{"compound": "a-In–Ga–Zn–O with cation ratio In:Ga:Zn = 5:1:6", "system": "O atom (bonded to 2 In and 2 Zn at 1.97 to 2.19 Å), defect-free, melt-quenched sample 6", "method": "HSE06 on r²SCAN geometries", "remark": "such values missed their lab check; a learned potential made the glass; the sign means little, as η is near 1", "¹⁷O quadrupolar coupling constant C_Q [MHz]": -2.69}
{"compound": "InGaZnO4 in a low-density amorphous state at 5.24 g/cm³", "system": "O atom (bonded to 2 In, 1 Ga and 1 Zn; 2.89 Å from the defect) at an O vacancy with one H 2.8 Å away (charge -1; as H on metal; the missing O was bonded to 2 Ga and 2 Zn; the metals nearest to the vacant site are Ga at 1.5 Å, Ga at 1.6 Å, Zn at 2.5 Å, Zn at 2.8 Å and Ga at 3.6 Å)", "method": "HSE06 on r²SCAN geometries", "remark": "such values missed their lab check; a learned potential made the glass; metals trap two of the electrons, and in HSE06 such forms are almost never as stable as charge +1", "¹⁷O quadrupolar coupling constant C_Q [MHz]": -2.12}
{"compound": "a-In–Ga–Zn–O with cation ratio In:Ga:Zn = 3:2:1", "system": "O atom (bonded to 1 In and 2 Ga; 3.00 Å from the defect) at interstitial H (charge -1; as a hydroxyl; nearest metals Ga at 2.5 Å, In at 2.6 Å, Zn at 2.6 Å, Zn at 3.0 Å and In at 3.1 Å)", "method": "r2SCAN", "remark": "such values missed their lab check; a learned potential made the glass; it may ionize in a larger cell; metals trap two of the electrons, and in HSE06 such forms are almost never as stable as charge +1; includes a lasting rearrangement of the glass; the sign means little, as η is near 1", "¹⁷O quadrupolar coupling constant C_Q [MHz]": -4.08, "ηQ": 0.97}
{"compound": "amorphous In-Zn-O with In:Zn = 5:1", "system": "O atom (bonded to 3 In; to 3 In and 1 Zn without the defect; 1.59 Å from the defect) at interstitial H (charge +1; as a hydroxyl; nearest metals In at 2.6 Å, In at 2.6 Å, In at 2.6 Å, In at 2.8 Å and Zn at 2.8 Å)", "method": "r2SCAN", "remark": "such values missed their lab check; a learned potential made the glass; includes a lasting rearrangement of the glass", "¹⁷O quadrupolar coupling constant C_Q [MHz]": -2.56, "ηQ": 0.83}
{"compound": "amorphous In-Zn-O with In:Zn = 1:2", "system": "O atom (neighbours Zn at 1.96 Å (which has 4 O), In at 2.06 Å (5 O), Zn at 2.20 Å (4 O), In at 2.38 Å (6 O); 2.43 Å from the defect) at interstitial H (charge -1; as H on metal; nearest metals Zn at 1.7 Å, Zn at 2.0 Å, In at 2.0 Å, In at 2.8 Å and Zn at 3.3 Å)", "method": "r2SCAN", "remark": "such values missed their lab check; a learned potential made the glass; it may ionize in a larger cell; usually not the lowest form at this charge", "¹⁷O quadrupolar coupling constant C_Q [MHz]": -3.72, "ηQ": 0.38}
{"compound": "amorphous In-Zn-O with In:Zn = 1:3", "system": "O atom (bonded to 2 In and 2 Zn; to 2 In and 1 Zn without the defect; 2.69 Å from the defect) at an O vacancy holding two H (charge +2; as one H on metal and a hydroxyl; the missing O was bonded to 3 In and 1 Zn; nearest metals Zn at 1.7 Å, In at 2.0 Å, In at 2.6 Å, In at 3.0 Å and In at 3.6 Å)", "method": "HSE06 on r²SCAN geometries", "remark": "such values missed their lab check; a learned potential made the glass; the sign means little, as η is near 1", "¹⁷O quadrupolar coupling constant C_Q [MHz]": 2.41}
{"compound": "amorphous In-Ga-Zn oxide (In:Ga:Zn = 4:2:3)", "system": "O atom (bonded to 1 In, 1 Ga and 2 Zn; 3.51 Å from the defect) at an O vacancy (charge 0; the missing O was bonded to 2 In and 2 Zn; nearest metals Zn at 1.8 Å, In at 1.9 Å, Zn at 2.1 Å, In at 2.4 Å and Ga at 3.4 Å)", "method": "HSE06 on r²SCAN geometries", "remark": "such values missed their lab check; a learned potential made the glass; the sign means little, as η is near 1", "¹⁷O quadrupolar coupling constant C_Q [MHz]": -1.05}
{"compound": "a-In–Ga–Zn–O with cation ratio In:Ga:Zn = 1:3:6", "system": "O atom (bonded to 1 In, 1 Ga and 1 Zn; 1.65 Å from the defect) at interstitial H (charge -1; as a hydroxyl; nearest metals Zn at 2.4 Å, In at 2.6 Å, Ga at 2.6 Å, Ga at 2.6 Å and Zn at 2.7 Å)", "method": "r2SCAN", "remark": "such values missed their lab check; a learned potential made the glass; metals trap two of the electrons, and in HSE06 such forms are almost never as stable as charge +1", "¹⁷O quadrupolar coupling constant C_Q [MHz]": 3.95, "ηQ": 0.24}